Task: estimate the DFT (r2SCAN) result for N₂TaW (P3m1).
Answer: N(E) within ~0.2 eV of EF 0.745 states/eV per atom, average electron speed at the Fermi level 2.760 10⁵ m/s, direction-averaged Drude plasma frequency 3.992 eV, unscreened plasma energy in the basal plane 4.305 eV, c-axis Drude plasma frequency 3.277 eV and direction-averaged ρλ 10.36 10⁻¹⁶ Ω m²

Task: estimate the r2SCAN-L result for Ru (Fm-3m).
Answer: N(E) within ~0.2 eV of EF 1.114 states/eV per atom, average electron speed at the Fermi level 6.700 10⁵ m/s and energy with respect to the hexagonal close-packed structure 109.9 meV atom⁻¹

Q: What does TM give for CoMoRu₂ (P4/mmm) (in the TaRu₂Co lattice)?
A: The N(E) within ~0.2 eV of EF is 0.884 states/eV per atom, the average electron speed at the Fermi level is 3.997 10⁵ m/s, the spin polarization P close to the Fermi level is -11.17 % and the highest spin moment of any atom is 0.262 μ_B.

Q: What does TASK give for CuGeSbTe (R3m) (sheared by +1.2% between the [0001] and [112̄0] axes)?
A: The N(E) within ~0.2 eV of EF is 0.132 states/eV per atom.

Task: estimate the r2SCAN+SOC result for Ti3IrCuIn3 (P-6).
Answer: N(E) within ~0.2 eV of EF 0.722 states/eV per atom

Task: estimate the DFT (r2SCAN) result for BePbPAs (I212121) (on the lattice of BeSnPAs).
Answer: N(E) within ~0.2 eV of EF 0.018 states/eV per atom

Q: What does DFT-LDA give for SeSnZn (P3m1)?
A: The N(E) within ~0.2 eV of EF is 0.335 states/eV per atom, the average electron speed at the Fermi level is 8.623 10⁵ m/s, the modulus of rigidity (Hill average) is 29.64 GPa, the Young's modulus (Voigt–Reuss–Hill average) is 76.87 GPa, the c11 is 102.8 GPa and the c12 is 31.69 GPa.

Q: What does DFT (PBEsol) give for HfScZr₃ (Cm) (+0.8% (001) biaxial strain)?
A: The N(E) within ~0.2 eV of EF is 1.439 states/eV per atom, the strain-induced change in total energy is 1.290 meV atom⁻¹ and the mean in-plane normal stress in the tension-positive convention is 1.063 GPa.